Calculated properties

Cu2Te (P63/mmc), start: PBEsol by G0W0@PBEsol -> τe at 2 eV (G₀W₀, PBEsol starting point) 8.5 fs, hot-electron inelastic scattering length at 2 eV by G0W0 starting from PBEsol 7.7 nm, PBEsol+G0W0 quasiparticle lifetime of holes 2 eV below the Fermi level 9.0 fs, hot-hole inelastic scattering length at 2 eV by G0W0 starting from PBEsol 2.0 nm, hot-electron inelastic scattering length at 5 eV by G0W0 starting from PBEsol 2.3 nm
MnPdO4 (Fdd2) by r2SCAN+U -> density 6.35 g/cm³
CrRh3O6 (Pc) by r²SCAN (remark: without scattering by spins) -> aa component of the lattice thermal conductivity tensor at 300 K (BTE with r2SCAN force constants) 41.81 W/(m·K), lattice thermal conductivity along the b axis at 300 K (BTE, r2SCAN) 40.88 W/(m·K), κph ∥ c (300 K, BTE, r2SCAN) 34.97 W/(m·K), average lattice thermal conductivity κL at 300 K without isotope scattering (Boltzmann transport equation, r2SCAN) 39.30 W/(m·K), phonon thermal conductivity κph in the direction where it is highest, from the Boltzmann equation with r2SCAN at 300 K 41.83 W/(m·K)
KSnF3 (Pnma) by HSE06 (remark: with a line 83% as strong at 398 cm⁻¹) -> position of the strongest Raman peak (HSE06) 432 cm^-1
BiNbO4 (C2/c) by r2SCAN+rVV10 -> mean refractive index change per unit pressure 5.12 10⁻³ per GPa, maximum stress-optic constant C 11.2 per TPa, maximum M2 (longitudinal acoustic mode) 6.75 10⁻¹⁵ s³/kg, largest Brillouin scattering figure of merit n⁷p²/ρv 426.9 10⁻⁹ m² s/kg
Cu2Hg3Ga2S2Cl6 (P-1) by r²SCAN -> clamped-ion permittivity ε∞ computed with the r2SCAN functional 4.84
BaZnSi5 (Pnma) by r²SCAN -> shear modulus μ 58 GPa, modulus of elasticity in tension 138 GPa
Mo2O3 (P-31c), temperature: 300 by Boltzmann equation in the hybrid HSE06 (remark: without scattering by spins, k-mesh untested) -> average lattice thermal conductivity at 300 K from the Boltzmann transport equation (HSE06) 6.77 W/(m·K), lattice thermal conductivity along the least conductive direction at 300 K (BTE, HSE06) 3.49 W/(m·K), κL,max/κL,min at 300 K (HSE06, BTE) 3.83
Sc2HfN3 (Immm) by r2SCAN, from the optical spectrum -> ωp,intra 5.73 eV
fluorite-type PtGa2 (Fm-3m), (110) surface by r²SCAN -> surface energy γ 1.13 J m-2
HfO2 (Pca21) by r²SCAN -> bulk modulus 222 GPa [measured: HfO2 (PbCl2 type, Pnma): bulk modulus = 340 GPa]
BiO(IO3) (Pca21) by r2SCAN+rVV10 -> shear modulus μ 38 GPa, modulus of elasticity in tension 95 GPa